Calculated properties

| Crystal | Space group | System | Theory | Remark | Result |
|---|---|---|---|---|---|
| orthorhombic Y₆PtZn₅ | Cmmm | - | PET-MAD-S 1.6 (machine-learned potential) | - | G_VRH 33.34 GPa; E_Hill 86.06 GPa; isotropic Poisson ratio (VRH) 0.291; polycrystalline longitudinal sound velocity 4.155 km/s; isotropic aggregate VS 2.256 km/s; Debye temperature ΘD from the average sound velocity 266.3 K |
| monoclinic AgTeO₃ | P2₁/m | Bi substituting for Te (6-fold site), 1 in 8 | LDA | doubtful: it includes the strain energy of another functional's geometry | ΔE_sub 1.28 eV |
| tetragonal Cr₄NiGaS₈ | I4̄m2 | neutral S vacancy (next to 3 Cr and 1 Ni), 28-atom cell | r2SCAN | doubtful | net spin magnetic moment per cell 23.84 μB; maximum atom-resolved spin moment 3.154 μB |
| tetragonal Ir₂CoPt | P4mm | (110) surface, 3.8 Å film | PBEsol | - | surface energy 2.93 J m⁻² |
| RhInBi | F-43m | (110) surface, 11.4 Å film | r2SCAN | - | surface energy 0.76 J m⁻² |
| orthorhombic ordered LaP₀.₈As₀.₂ | Immm | - | SevenNet-l3i5 (machine-learned potential) | - | V/N 28.0 Å3/atom |
| MgScGa | - | (110) film, about 9 Å thick, with La for the outermost Sc | BEEF-vdW | doubtful | workfunction 3.24 eV |
| tetragonal RuCuAl₄ | P4/mmm | (101) surface, 10.0 Å film | r2SCAN | - | workfunction 4.33 eV |
| BeTe | F-43m | Fe substituting for Be, 1 in 16 | HSE06 | doubtful: it includes the strain energy of another functional's geometry | ΔE_sub 1.06 eV |
| TaNb4 | I4/m | - | PBEsol | - | V/N 17.5 Å3/atom |
| orthorhombic AgCNS | Pnnm | Se substituting for Ag, 1 in 8 | DD-RSH-CAM | doubtful: the result may have an error that comes from the set-up or the analysis | maximum atom-resolved spin moment 0.223 μB |
| SrCu4Ga4 | I4/m | - | r2SCAN | - | enthalpy of formation -0.19 eV/atom |